BaMg₂N₂ (space group P3̄m1), under 12 GPa pressure / MS-B86bl / volume per atom: 14.3 Å3/atom